Simulation summary

tetragonal Nb3Ru in P4/mmm, no. 123 / SCAN+rVV10 / D(E) averaged from about 0.2 eV below to about 0.2 eV above E_F 0.500 states/eV per atom / average electron speed at the Fermi level 5.951 10⁵ m/s
rhombohedral NaLaHf2O6 in R3, no. 146 / SevenNet-l3i5 (machine-learned potential) / bulk elastic modulus 142 GPa
monoclinic CdAu2F8 in C2/m, no. 12, same cell size and shape as MgAu2F8 / rVV10 (remark: without LO-TO splitting) / highest phonon wavenumber at q = 0 (without LO–TO splitting) 589 cm-1
rhombohedral MgHgZn3Se5 in R3m, no. 160 / r2SCAN (remark: without LO-TO splitting) / highest phonon wavenumber at q = 0 (without LO–TO splitting) 319 cm-1
MgCd3Te2S2 in Fmm2 / PBEsol / m_e* 0.11 m₀
rhombohedral Sn5SSe2Te2 in R3m, no. 160, same cell size and shape as Ge5SSe2Te2 / r2SCAN / computed bandgap 0.00 eV
cubic IrPSe in P213, no. 198 / LDA / bulk elastic modulus 203 GPa
tetragonal Li2InAsS4 in I-42m, no. 121 / HSE06 / computed minimum direct band gap 1.723 eV
tetragonal iron disilicide in P4/mmm, no. 123, -1.6% biaxial strain parallel to (001) / PBEsol / D(E) averaged from about 0.2 eV below to about 0.2 eV above E_F 0.377 states/eV per atom / average electron speed at the Fermi level 2.709 10⁵ m/s / total energy per atom referenced to zero strain 8.221 meV/atom / mean in-plane stress σ_∥ (positive = tensile) -6.913 GPa
hexagonal TlGaSSe in P63mc, no. 186, +2.4% biaxial strain parallel to (0001) / SCAN+rVV10 / atomic volume 26.4 Å3/atom
orthorhombic Zn2Al2O5 in Ima2, no. 46 / rigid-ion Morse (force field) / atomic volume 9.5 Å3/atom
tetragonal NaAgCdSiTe4 in I-4, no. 82 / r2SCAN (remark: doubtful) / hole effective mass (harmonic mean over directions) 0.523 m₀